Calculated properties

| crystal | symmetry | expt. | functional | result |
|---|---|---|---|---|
| Bi2Te3 (bismuth telluride) | R-3m, rhombohedral | smallest direct gap = 0.18 eV, band gap = 0.14 eV (rhombohedral), density = 7.86 g/cm³ (tetradymite structure, from X-ray cell) | HSE06+D3 | calculated min. direct gap 0.63 eV; calculated band gap including spin-orbit coupling 0.17 eV; density ρ 8.21 g/cm3; E_hull (compound itself excluded from the hull) -64 meV atom⁻¹ |
| kotoite-type nickel orthoborate | - | - | HSE06 hybrid DFT | calculated min. direct gap 5.02 eV |